Calculated properties

reaction Ru(cymene)(tmm)* → Ru(cyclo[C(CH(CH3)2)CHCHC(CH2)CHCH])(tmm)* + H* on Ru(0001) precovered with 7.5 CO per nm², 1.59 nm² cell, cymene: p-cymene, tmm: trimethylenemethane
functional: harmonic transition-state theory on r2SCAN+rVV10//rev-vdW-DF2
remark: the same calculation in rev-vdW-DF2 missed its lab check on clean surfaces' barriers; any barrier to entering the layer is left out; may be too fast, as any rise to the separated fragments isn't counted
log10 of the reaction probability per collision from the gas (300 °C, if the layer doesn't block it): 0.0

the reaction N2H4* → 2 NH2* on Mo(110) precovered with 1.1 PhMe per nm², 1.75 nm² cell
functional: harmonic transition-state theory on RPBE//rev-vdW-DF2
remark: any barrier to entering the layer is left out
log10 of the reaction probability per collision from the gas (300 °C, if the layer doesn't block it): -0.3